Computed values

bertrandite Be₄Si₂O₇(OH)₂ by LAK → bulk elastic modulus 83 GPa; vs measured: bulk modulus = 70 GPa (bertrandite, single crystal, isothermal, static compression)